crystal; symmetry; case; functional; remark; result
the gas-phase protolysis GeCl(OCH3)3 + CH3OH → Ge(OCH3)4 + HCl; -; -; ωB97X-D3(BJ); -; "Ge-Cl distance (reacting bond in the first reactant) 2.15 Å; Ge-Cl Mayer bond order (reacting bond in the first reactant) 1.03; Hirshfeld charge on the Ge in the first reactant 0.59 e; H-O distance (reacting bond in the second reactant) 0.96 Å; H-O Mayer bond order (reacting bond in the second reactant) 0.98"
Os/Os(0001), single adatom at a B-type step; -; -; transition-state theory on PBEsol with r2SCAN+rVV10's prefactor; "the same calculation in r2SCAN+rVV10 missed its lab check on barriers; the prefactor is assumed, and may be tenfold off"; "rate per path of descending the step by exchange (25 °C) 4.9e-05 s⁻¹; rate per path of descending the step by exchange (100 °C) 0.12 s⁻¹; rate per path of descending the step by exchange (250 °C) 900 s⁻¹; rate per path of descending the step by exchange (400 °C) 130000 s⁻¹"
(2×2)-O/Ru(0001), 0.25 ML in hcp hollow sites; -; "band of the antisymmetric N-C stretch of CH3 bonded to N (mixed with the rock of CH3 bonded to N; the lower in wavenumber of 2 such; one mode per cell) at the reacting site after the step Hf(NMe2)4 → Hf(NMe2)3* + NMe2*, lateral cell size 1.0 nm²"; rev-vdW-DF2; "not checked against measurements; the product may have lower forms"; infrared intensity (per cell, field normal to the surface) 0.2 km/mol
sapphire (aluminum oxide); -; Ga-on-Al substitution paired with a Hf-on-Al substitution, in the q = +1 charge state; r2SCAN meta-GGA; -; "Bader charge of O (mean over 3 atoms 1.5 Å from the defect's centre) -1.53 e; Bader charge of O (mean over 3 atoms 2.8 Å from the defect's centre) -1.56 e; Bader charge of O (mean over 3 atoms 2.9 Å from the defect's centre) -1.55 e; Bader charge of Al (mean over 3 atoms 2.9 Å from the defect's centre) 2.52 e; Bader charge of Al (mean over 2 atoms 3.0 Å from the defect's centre) 2.52 e"
zinc blende GaN with Sb on 16.7% of the cation sites; -; stress-free, one quasi-random Ga40Sb8N48 cell; DFT-LDA; not checked against measurements; lattice constant a 4.562 Å
amorphous 10:1:1 indium-gallium-zinc oxide; -; "O atom (bonded to 4 In; 2.68 Å from the defect) at interstitial H (charge -1; as H on metal; nearest metals In at 1.7 Å, In at 2.0 Å, In at 3.1 Å, In at 3.5 Å and Ga at 3.7 Å)"; LAK on r2SCAN geometries; "such values missed their lab check; a learned potential made the glass; usually not the lowest form at this charge"; quadrupole coupling C_Q of ¹⁷O 1.92 MHz
SiO2(101) (α-cristobalite, 4.9 single silanols/nm²); -; "band of the Si-O stretch of OH bonded to Si (mixed with the bend of OH bonded to Si; motion of the slab's own bonds; the lower in wavenumber of 2 such; 2 modes per cell) at the reacting site before the step O-MoOCl3* + NH3 → O-MoOCl2(NH2)* + HCl (earlier: MoOCl4 binds at O-H and loses Cl as HCl), lateral cell size 1.6 nm²"; rev-vdW-DF2; "not checked against measurements; less sure, as it couples to atoms that were held"; infrared intensity (per cell, field normal to the surface) 59 km/mol
monoclinic zirconium dioxide; -; Cl-on-O substitution paired with a Ga-on-Zr substitution, charge -1, spin 1/2, on the O site with 3 Zr at a mean 2.09 Å, about C1 symmetry, nucleus: O with 4 Zr at 2.12 to 2.30 Å, 2.12 Å from the atom with the most spin; r2SCAN on HSE06 geometries; "this charge is never the stable one; the sign means little, as η is near 1"; quadrupole coupling eQVzz/h of ¹⁷O 0.30 MHz
h-BN (monolayer, free-standing), defect: Fe_N; -; -; r2SCAN+rVV10 with spin–orbit coupling; such values missed their lab check; "transition level above valence band (+2/+1) -1.89 eV; transition level relative to the vacuum level (+2/+1) -7.93 eV; transition level above valence band (+1/0) 1.16 eV; transition level relative to the vacuum level (+1/0) -4.88 eV; transition level above valence band (0/-1) 4.04 eV; transition level relative to the vacuum level (0/-1) -2.00 eV"
an O vacancy with added NH near the interface of amorphous Al2O3 on amorphous InGaZnO4; -; 0.2 Å into the amorphous InGaZnO4 from interface 1; HISS; "one site in one model; a lower structure may be missing; the passivant doesn't stay bonded at the defect; includes a wider rearrangement of the stack; an unsure charge correction; not checked against measurements"; "passivation reaction energy (negative if exothermic) exchanging atoms with N2 molecules and H2 molecules (Fermi level at mid-gap of amorphous InGaZnO4) -0.44 eV; passivation reaction energy (negative if exothermic) from NH3, releasing H2 (Fermi level at mid-gap of amorphous InGaZnO4) 0.78 eV"
a-HfO2 (6.7 OH/nm²); -; "surface O atom (bonded to 2 H and Hf; donating an H bond to Cl, donating an H bond to O; 1.2 Å below the adsorbate-free surface's top heavy atom) beside intact adsorbed GaCl3, surface concentration Γ = 0.84 nm⁻²"; r2SCAN ΔSCF on r2SCAN+rVV10 geometries; "its lab check passed, but had no case like this; one small patch, and a learned potential made the glass; a bond of the surface opens"; "core-level O 1s binding energy (from the vacuum level of the adsorbate-free surface, calibrated to one measured line) 537.70 eV; core-level O 1s binding-energy shift (relative to the substrate's own line) 3.36 eV; initial-state part of the O 1s shift (relative to the substrate's own line) 1.81 eV; final-state (screening) part of the O 1s shift (relative to the substrate's own line) 1.55 eV"
the gas-phase protolysis AlF3 + (CH3)3CNH2 → Al((CH3)3CNH)F2 + HF; -; -; PW6B95-D3(BJ)//ωB97X-D3(BJ); -; reaction enthalpy at 298 K 75.1 kJ/mol
amorphous In-Ga oxide (In:Ga = 3:1); -; "Ga atom (bonded to 4 O; 3.52 Å from the defect) at interstitial H (charge +1; as a hydroxyl; nearest metals In at 2.5 Å, In at 2.7 Å, In at 2.9 Å, In at 3.0 Å and In at 3.1 Å)"; r2SCAN meta-GGA; "such values missed their lab check; a learned potential made the glass"; "quadrupole coupling C_Q of ⁷¹Ga -24.1 MHz; field-gradient asymmetry η 0.23"
SiF3 adsorbed on Si-terminated IrSi(011) (axes b < a < c) precovered with 15.3 Si per nm²; -; 1.57 nm² cell; r2SCAN+rVV10//rev-vdW-DF2; "the same calculation in rev-vdW-DF2 missed its lab check on clean surfaces; the surface itself rearranges; the layer is metastable"; "formation energy (against HF(g), SiH4(g) and H2(g)) -5.15 eV; change in adsorption energy from the clean surface (positive if weaker) 0.41 eV"
Nb(110) + 1.1 N/nm² (adsorbed on the bare surface); -; reaction 1/2 N2(g) → N(surface), lateral cell area of 0.92 nm²; rev-vdW-DF2//r2SCAN+rVV10; r2SCAN+rVV10 missed its lab check; mean reaction energy (from zero up to this coverage) -2.87 eV
a 5-atom Mn cluster on a free monolayer of MoS2, with one top S in 16 missing; -; lowest heaped or upright form; r2SCAN+rVV10; -; "shortest Mn-Mn distance within the cluster 2.41 Å; shortest distance to a surface S atom 2.27 Å; net Bader charge on the cluster 1.98 e; net Hirshfeld spin moment on the cluster 5.5 μB; adhesion energy against the free cluster frozen in this shape (positive if bound) 6.00 eV"
homogeneous gas reaction in which BHBr2 and SiH4 swap ligands to yield BH2Br and SiH3Br; -; -; transition-state theory with Eckart tunneling on PW6B95-D3(BJ)//ωB97X-D3(BJ); not checked against measurements; "log10 of the rate constant in cm³ molecule⁻¹ s⁻¹ (100 °C, high-pressure limit) -22.1; log10 of the rate constant in cm³ molecule⁻¹ s⁻¹ (200 °C, high-pressure limit) -20.2; log10 of the rate constant in cm³ molecule⁻¹ s⁻¹ (300 °C, high-pressure limit) -19.0; log10 of the rate constant in cm³ molecule⁻¹ s⁻¹ (400 °C, high-pressure limit) -18.1"
β-Si3N4(0001) surface with 6.0 NH2/nm² and 6.0 NH/nm²; -; "reaction N-SiH2Me* + NH3 → N-SiHMe(NH2)* + H2 (co-reactant's ligand exchange; following N-H* + SiH3Me → N-SiH2Me* + H2; the grafted Si is bonded to one NH of the surface), periodic cell with a 1.50 nm² cross section"; RPBE//r2SCAN+rVV10; not checked against measurements; "adsorption energy before reaction (negative if bound) 0.10 eV; reaction energy (from the separated reactants to the separated products) -0.18 eV; reaction energy (from the separated reactants to the separated products, at the best site found) -0.25 eV; reaction energy (from the separated reactants to the adsorbed products, before desorption) -0.16 eV; desorption energy of the gaseous product -0.02 eV"
trimolybdenum silicide; Pm-3n; Ge diffusing by the vacancy mechanism, substitutional on the Mo site, paired with V_Mo; PBEsol on r2SCAN geometries; not checked against measurements; solute-vacancy binding energy (positive if they attract) 0.60 eV
substitutional Hf replacing one Ti atom at a depth of 0.2 Å beneath the TiN(100) surface; -; -; rev-vdW-DF2; -; "height of Hf above the clean surface's top atoms -0.02 Å; displacement of Hf from the lattice site 0.15 Å; distance from Hf to the nearest N 2.08 Å; distance from Hf to the nearest Ti 3.05 Å; Bader charge of Hf 2.05 e; largest displacement of a host atom 0.06 Å"
a-InGaZnO4 (low density, 5.24 g/cc); -; "Zn atom (bonded to 4 O; 3.34 Å from the defect) at an O vacancy (charge +2; the missing O was bonded to 1 In, 1 Ga and 1 Zn; nearest metals Ga at 2.4 Å, In at 2.5 Å, Zn at 2.6 Å, Ga at 2.8 Å and Zn at 3.3 Å)"; HSE06 on r2SCAN geometries; "such values missed their lab check; a learned potential made the glass"; quadrupole coupling C_Q of ⁶⁷Zn -7.6 MHz
the reaction CH3CH(CH3)OH* → CH3CH(CH3)O* + H* on Rh(111) precovered with 1.9 acac per nm²; -; 1.57 nm² cell, acac: acetylacetonate; r2SCAN+rVV10//rev-vdW-DF2; "the same calculation in rev-vdW-DF2 missed its lab check on clean surfaces' barriers; the barrier may be too high, as the path starts above the reactants' lowest state; any barrier to entering the layer is left out; the slab's lower magnetic state isn't used"; energy of the transition state relative to the gas-phase reactant -0.15 eV
nickel monoaluminide; Pm-3m; N adatom on the (110) surface, unreconstructed vicinal (5 4 -1) surface, steps along [1-11], 10.5 Å terraces, one N per 9.9 Å of step, N at the step bonded to 1 step-edge Al, 1 terrace Al, 1 step-foot Ni and 1 step-foot Al; DFT (PBEsol); -; "height above the unrelaxed step edge -0.74 Å; offset from the unrelaxed step edge towards the lower terrace 1.84 Å; shortest N-Al distance 1.90 Å"
interstitial B in amorphous Ni55W45; -; largest-void insertion with ionic relaxation, mean of the per-site values; r2SCAN meta-GGA; "this method missed its lab check; a learned potential made the glass; single hops understate the barrier to diffusion"; barrier of the easiest single hop 1.37 eV